- nickel [No. 229]: DFT-LDA magnetic moment 0.41 μB per atom; vs expt.: Ni (bcc, Im-3m): saturation moment per atom = 0.52 μB (film, grown on GaAs(100), thickness up to 3.5 nm)
- NiCsGeO4 [No. 173]: PBE+U magnetic moment 0.00 μB per atom
- Ru3Co [Immm]: GGA-PBE magnetic moment 0.30 μB per atom
- VLiO2 [No. 141], uniaxially strained by -1.2% along [110]: GGA-PBE magnetic moment 0.00 μB per atom